Computed values

PbTiSrBaO$_{6}$ (Pmm2), +2.4% isotropic strain within the (001) plane | GGA-PBE (remark: doubtful) | reciprocal of the direction-averaged inverse hole effective mass 1.330 m_e
Si$_{2}$GeN$_{4}$ (P2$_{1}$/m), strained +2.4% in shear between [100] and [010] | GFN1-xTB (tight binding) | reciprocal of the direction-averaged inverse hole effective mass 2.077 m_e | strain energy per atom 1.243 meV/atom | shearing stress (τ) 1.401 GPa